Computed values

1. Si(100)-(2×1), with one H on each dimer atom, etch step (*Si)2(*SiH)SiF + HF(g) → (*Si)2SiF2 + *SiH2 (HF breaking the Si-Si dimer bond; doped with P; P in place of a subsurface Si, two bonds from the site), 1.18 nm² cell: HSE06-D3(BJ)//r2SCAN+rVV10 (remark: a state is metallic, and so sensitive to the k-mesh; for very heavy doping, and the dopant's effect is uncertain by about 0.1 eV; its electronic state is in doubt; its k-points omit Γ, so the gap may be too wide) computed post-reaction thin-slab bandgap (products adsorbed, surface states included) 0.04 eV
2. α-gallium(III) nitride, O_{N}–F_{N}, ground-state structure at each charge state q: DD-r2SCAN (remark: the pair may not be bound; not checked against measurements) relaxation volume in charge state +3 with the Fermi level at the valence band maximum 8.2 Å³, charge-state +3 relaxation volume, Fermi level pinned to the conduction band edge 26.3 Å³, linear strain dependence of the formation energy under in-plane biaxial tension on (001), defect charge +3, Fermi level pinned at the valence band edge -262 meV/%, strain derivative of the defect formation energy for uniaxial stress along [100] (tensile strain positive), charge state +3, E_F at the VBM, minimum over defect orientations -92 meV/%, strain coefficient of the formation energy (tension positive) for uniaxial loading along [100] with free lateral relaxation, most positive over orientations, charge +3, Fermi level at E_V -85 meV/%
3. aqueous Si–Si hydrolysis of the silicon model cluster Si(SiH₃)₂(OH)–SiH₃, microsolvated by 2 additional waters, in pure water, direct adduct-free channel: LC-ωPBE-D3(BJ)/SMD//B3LYP-D4 (remark: this method missed its lab check) ΔG‡(25 °C, largest rise from reactants or any earlier minimum) 135.1 kJ/mol, log10(k_Eyring/s⁻¹) per bond at 25 °C in pure water -10.9
4. a-InGaZnO₄, O atom (of a hydroxyl; neighbours Ga at 1.91 Å (which has 5 O), In at 2.27 Å (6 O), In at 2.57 Å (6 O); H at 0.982 Å; 0.98 Å from the defect) at interstitial H (charge +1; as a hydroxyl; nearest metals Ga at 2.4 Å, In at 2.5 Å, In at 2.7 Å, In at 2.9 Å and In at 3.0 Å), 1 eV broadening, energies calibrated against the measured ZnO peak: r2SCAN with half a core hole (remark: such values missed their lab check; a learned potential made the glass) E_onset (O K-edge, σ = 0.25 Mb) 533.42 eV, centre of gravity of the oxygen K-edge X-ray absorption spectrum over 528–548 eV 540.17 eV, O K-edge XANES peak energy (peak 1 of 3) 535.7 eV, E_peak (O K-edge XAS, 2nd of 3 peaks) 539.7 eV, photon energy at the 3rd of 3 O K-edge absorption maxima 543.9 eV
5. neutral Nb atom interacting with a neutral Rh atom in vacuum, energies in the center-of-mass system, collision at zero impact parameter, lowest state found: scalar-relativistic r2SCAN (remark: not checked against measurements) minimum interatomic separation R_min in a collision at 1 eV 1.653 Å, minimum interatomic separation R_min in a collision at 3 eV 1.606 Å, minimum interatomic separation R_min in a collision at 10 eV 1.495 Å, minimum interatomic separation R_min in a collision at 30 eV 1.336 Å, minimum interatomic separation R_min in a collision at 100 eV 1.116 Å, minimum interatomic separation R_min in a collision at 300 eV 0.905 Å
6. thermal ALD of Mo on Mo(321) from MoCp(CO)2(NO), then H2O, doses: 10 Pa for 2 s then 100 Pa for 10 s, with 5 s purges: a mean-field microkinetic model on RPBE//rev-vdW-DF2 (worse than guessing on published processes) (remark: this model missed its lab check; every site acts as a step edge in the model; the model has no sink for the precursor's carbon, so any that stays limits growth; saturation is unsure, as dense layers rebuild the surface; self-limited growth) net per-cycle Mo growth at 400 °C 2.9 atoms/nm²
7. an O vacancy near the interface of amorphous HfO2 on monolayer MoS2, 4.2 Å into the amorphous HfO2 from interface 1, at a site bonded to 3 Hf: HSE06+D3(BJ) (remark: one site in one model; one charge is only metastable; a lower structure may be missing; this method missed its lab check; includes rebonding) vertical level above valence band of monolayer MoS2 (charge +1 to +2) 1.18 eV, E_relax after vertical transition (+1 → +2) 1.56 eV, total mass-weighted displacement, +2/+1 11.7 amu^½ Å
8. hexagonal Laves phase LuOs₂: DFT-r2SCAN (remark: not checked against measurements) Lu s-orbital share of the PDOS at E_F 2 %, Lu d contribution to the projected density of states at the Fermi level 14 %, Os s-orbital share of the PDOS at E_F 2 %, percentage Os p character of the projected density of states at the Fermi level 3 %, Os d contribution to the projected density of states at the Fermi level 79 %
9. bare W(110) versus amorphous Si₃N₄ with 4.3 NH₂ and 4.3 NH per nm², initial uptake of TaCl5 after the inhibitor (dimethylamino)trimethylsilane (100 Pa; a full layer wherever it stays), p_precursor = 10 Pa: transition-state theory on rev-vdW-DF2//r2SCAN+rVV10 (no better than guessing on published processes) (remark: this method missed its lab check on sticking probabilities; first steps on ideal surfaces, not a film's selectivity; one patch of a glass that a learned potential made; the slab has a lower form; this approach missed its lab check on selectivity; uptake on W(110) is rough) log10 uptake rate on W(110) minus log10 uptake rate on Si₃N₄ at 250 °C -2.5, log10 uptake rate on W(110) minus log10 uptake rate on Si₃N₄ at 400 °C -2.9, log10 uptake rate on W(110) minus log10 uptake rate on Si₃N₄ at 550 °C -2.7
10. a-HfO₂/a-SiO₂ MIM structure (TiN(001) electrodes, added O dose of 1.7 × 10¹⁴ atoms/cm²), N atom (bonded to 1 Ti at 1.91 Å and 2 Hf at 1.96 to 2.07 Å; 0.1 Å from the defect's centre; 2.0 Å into the amorphous HfO2 from the electrode's outer plane) at an O vacancy (2.1 Å into the amorphous HfO2 from the electrode's outer plane) in a stack: DFT-r2SCAN (remark: one small model of the interface; includes a wider rearrangement of the stack; atoms move off their sites) net atomic charge of N from Bader analysis of the ground state -1.62 e, screening charge (electrons gained) on the core-hole atom in bands within roughly 1 eV of E_F -0.01
11. Pb interstitial in a-InGaZnO₄, total cell charge +4, mean over cells of the lowest-energy site: DFT-r2SCAN (remark: this method missed its lab check; a learned potential made the glass) distance from Pb to its nearest neighbor 2.10 Å
12. hydroxylated monoclinic ZrO2(-111), with 4.5 bridging OH per nm², reaction Hf(NEtMe)4 → Hf(NEtMe)3* + NEtMe* (with further changes of bonds; Hf(NEtMe)4 = tetrakis(ethylmethylamido)hafnium), 1.33 nm² cell, gas at 10 Pa: transition-state theory on r2SCAN+rVV10 (remark: this method missed its lab check on sticking probabilities; a higher saddle may lie on the way; an upper limit; no saddle was found) lg of the reactive collision probability at the surface at 250 °C 0.0
13. α-cristobalite SiO₂(101) surface with 4.9 single silanol groups per nm², surface O atom (bonded to Si, and to S of the adsorbate; 1.2 Å below the adsorbate-free surface's top heavy atom) beside adsorbed atomic S, adsorbate coverage of 0.61 per nm²: PBEsol ΔSCF on r2SCAN+rVV10 geometries (remark: its lab check passed, but had no case like this; at best metastable, as a reacted form is lower; a bond of the surface opens) O 1s binding energy (referenced to the vacuum level of the adsorbate-free surface, calibrated to one measured line) 538.11 eV, O 1s CLS relative to the substrate component 0.16 eV
14. first intermediate formed when aqueous H₃PO₄ cleaves the Si-N bond of the silicon nitride model cluster Si(NH₂)₂(OH)-NHSiH₃, 3 further explicit waters, etchant at 1 mol/L, associative path; at this point: adduct: ωB97M-V/SMD//B3LYP-D4 WBI of the Si–N bond to the leaving group 0.76, IAO atomic charge at the Si centre 1.76 e, leaving-nitrogen IAO charge -1.18 e
15. chlorine-covered silicon (001) 2×1 surface, reaction Si2H6(g) + Cl* → SiH3* + SiH3Cl(g) (exchange with a surface group; the two bonds swap partners) at a surface Ge atom next to Si, surface supercell of 2.36 nm²: RPBE//r2SCAN+rVV10 (remark: not checked against measurements; includes a rearrangement after desorption) energy of desorption of the gaseous product -1.18 eV
16. fluorine-passivated wurtzite ZnO(101̄0) with 11.9 fluorine atoms per nm², reaction Zn* + 2 F* + Si(CH3)3(OCH3)(g) → Zn vacancy + ZnF(OCH3)(g) + SiF(CH3)3(g) at a top Zn atom (originally bonded to 4 F and 1 O), cell area 1.34 nm²: HSE06-D3(BJ)//r2SCAN+rVV10 (remark: r2SCAN+rVV10 missed its lab check on which materials etch; the surface is metastable, as it has a lower form) overall reaction energy per atom removed 2.45 eV
17. ZrCo₃B₂ in R3̄m, rhombohedral, crystal structure from r2SCAN: r2SCAN + SOC ballistic conductance per unit area across the (0001) plane 0.626 ×10¹⁵ S/m², ballistic conductance per unit area across the (101̄0) plane 0.294 ×10¹⁵ S/m², ballistic conductance per unit area across the (112̄0) plane 0.293 ×10¹⁵ S/m², ballistic conductance per unit area across the (101̄1) plane 0.474 ×10¹⁵ S/m²
18. amorphous indium gallium zinc oxide with an atomic ratio of In:Ga:Zn = 2:1:2, O atom (bonded to 2 In and 2 Zn at 1.97 to 2.29 Å), quenched, defect-free, sample ID 4: LAK on r2SCAN geometries (remark: such values missed their lab check; a learned potential made the glass) ¹⁷O C_Q 2.21 MHz
19. amorphous indium gallium zinc oxide with an atomic ratio of In:Ga:Zn = 2:1:1, In atom (neighbours O at 2.14, 2.19, 2.20, 2.22, 2.31 and 2.34 Å; nearest metal In at 3.30 Å; 4.3 Å from the defect) at an O vacancy (charge +1; the missing O was bonded to 3 In and 1 Zn; nearest metals In at 1.9 Å, Zn at 2.2 Å, In at 2.3 Å, In at 2.4 Å and Ga at 3.3 Å): DFT-r2SCAN (remark: not checked against measurements; a learned potential made the glass; this method's Ga and In couplings were 30 to 70% too small in two measured radicals; the isotropic part lacks core polarization; this form is never the stable one in HSE06) isotropic hyperfine parameter a for In-115 97.0 MHz, ¹¹⁵In hyperfine coupling tensor principal component (smallest in magnitude) 94.0 MHz, ¹¹⁵In HFCC (intermediate-magnitude principal component) 94.0 MHz, largest-magnitude principal value of the ¹¹⁵In hyperfine tensor 103 MHz
20. reaction H₂O₂ + GeCl(OH)₂(OGeH₃) → GeCl(OH)₂(OOH) + GeH₃(OH) in aqueous solution, un-ionized molecules at 1 M in pure water, without explicit solvation: ωB97M-V/C-PCM//B3LYP-D4 (remark: checked against only a few measurements) Gibbs free energy change for the reaction at 25 °C 22.8 kJ/mol
21. β-silicon nitride, point defect Sc_{Si}, spin magnetic moments of 1 and 0 μB in charge states 0 and -1, respectively: DFT-HSE06 (remark: from an extrapolated curve; such barriers missed their lab check, and real ones can be far lower) hole capture barrier E_b (classical, CCD, initial charge state q = -1) 0.00 eV, Marcus hole-capture barrier, q = -1 0.01 eV
22. gaseous SF5Br, name: bromopentafluorosulfur: ωB97X-D3(BJ) zero point energy (ZPE) 0.507 eV, lowest harmonic vibrational frequency 225 cm⁻¹, maximum harmonic vibrational wavenumber 915 cm⁻¹
23. dissociation of [RuF₂(H₂O)₄]⁺ into [RuF₂(OH)(H₂O)₃] and H⁺ in aqueous solution: ωB97M-V/SMD//B3LYP-D4 with no outer waters and a literature proton hydration energy (remark: this method missed its lab check; the method's mean absolute error on like measurements is 4.1 log units) pKa value at 25 °C 1.8, standard reaction Gibbs energy at 25 °C 10.2 kJ/mol
24. P-4m2 phase of Si₃Ge in which gallium substitutes for 4.17% of the silicon atoms (1.5×10²¹ dopants per cm³), ordered alloy, periodic array of neutral dopants, site beside 2 Si and 2 Ge, at the undoped r2SCAN lattice, site symmetry mm2, no spin-orbit coupling: TASK on r2SCAN geometries (remark: not checked against measurements; another form is close in energy, and other methods may prefer it) energy of the conduction valley at 0.33 of the way from Γ to Z relative to the band edge (undoped host) 0.254 eV, change on doping in the energy of the conduction valley at 0.33 of the way from Γ to Z relative to the band edge -0.001 eV
25. lutetium monosilicide in Cmcm, orthorhombic, 0.2 atomic percent excess silicon: PBEsol + transition-state theory with r2SCAN vibrations (remark: the same calculation in r2SCAN missed its lab check on diffusion in compounds; a lower path may exist) activation energy for net-transport (non-tracer) diffusion of whole formula units along the b axis at 300 °C 3.44 eV, lg(D_∥b/(cm²/s)) for net, non-tracer transport of complete formula units, T = 100 °C -48.0, lg(D_∥b/(cm²/s)) for net, non-tracer transport of complete formula units, T = 300 °C -31.8, lg(D_∥b/(cm²/s)) for net, non-tracer transport of complete formula units, T = 400 °C -27.3
26. periodic (110) heterostructure of rutile-structured TiO₂ and SnO₂, alternating 1 and 1 cation layers, zero stress, space group Pm: r2SCAN+rVV10 (remark: not checked against measurements) average Ti–ligand bond length 1.953 Å, shortest nearest-neighbour bond length at Ti sites 1.834 Å, effective number of neighbours coordinating titanium 5.4, maximum titanium offset with respect to its site in the ideal structure 0.21 Å, average Sn–ligand bond length 2.038 Å, shortest nearest-neighbour bond length at Sn sites 2.023 Å
27. 4H-silicon carbide in P6₃mc, hexagonal, Oᵢ–Cᵢ, 4H polytype, charge +1, spin 1/2, about Cs symmetry, nucleus: Si with 4 C at 1.85 to 1.89 Å, 2.46 Å from the atom with the most spin, mean of 2 alike: DFT-HSE06 (remark: the isotropic part lacks core polarization) ²⁹Si principal hyperfine coupling constant (smallest in magnitude) -32.9 MHz, ²⁹Si A-tensor principal component of second-largest magnitude -34.0 MHz, largest-magnitude principal value of the ²⁹Si hyperfine tensor -45.9 MHz
28. titanium mononitride in Fm3̄m, cubic, random substitution of nitrogen by chlorine, 12% of N sites, equivalent to 5.8 per 100 total lattice sites: DFT-PBEsol Fermi-level DOS per atom 0.46 states/(eV atom)
29. TiCl₃* dissociation into TiCl₂* and Cl* on Si-terminated C54 TiSi₂(111) with 13.2 Si adatoms per nm², A = 1.36 nm²: rev-vdW-DF2 (remark: this method missed its lab check on clean surfaces' barriers; the search may have missed a lower arrangement of the layer; the clean surface's value is doubtful) change in apparent activation energy relative to the clean surface, both measured from the gas phase 0.29 eV
30. CHOH adspecies on the Al termination of CuAl₂(001) (theta phase): rev-vdW-DF2 (remark: this method missed its lab check) formation energy taking CH₄(g), H₂O(g) and H₂(g) as reference states 0.90 eV
31. the reaction Ir(acac)(CO)2* + O* → Ir(CO)2* + CH3C(O)2CHC(CH3)O* on Ir(111), acac: acetylacetonate: harmonic transition-state theory on RPBE//rev-vdW-DF2 (remark: the path may rise further; only an estimate, as no saddle converged) log10 of the forward rate constant in s⁻¹ at 200 °C, per site at unit coverages -10.8, log10 of the forward rate constant in s⁻¹ at 300 °C, per site at unit coverages -6.6, log10 of the forward rate constant in s⁻¹ at 400 °C, per site at unit coverages -3.6, common logarithm of the rate constant of the back reaction in s⁻¹ per site, at 300 °C and unit coverages -1.3
32. MFM capacitor at V = 0 (film: Pca21 Hf₀.₅Zr₀.₅O₂ (001), both electrodes: TaC (111) with C termination), 8 cation planes thick, ordered alloy, rock-salt TaC strained to fit the film, single domain, polarization counted from cubic fluorite, at the interface that the polarization points toward: r2SCAN+rVV10 (remark: not checked against measurements; an electrode reconstructed; an interface reacted; the film reconstructed here) interfacial Hf–C contact density (Hf in the film, C in the electrode) 13.9 per nm², shortest Hf(film)–C(electrode) distance 2.17 Å, interatomic distance averaged over Hf(film)···C(electrode) contacts 2.56 Å, interfacial Zr–C contact density (Zr in the film, C in the electrode) 11.4 per nm², shortest Zr(film)–C(electrode) distance 2.19 Å, interatomic distance averaged over Zr(film)···C(electrode) contacts 2.56 Å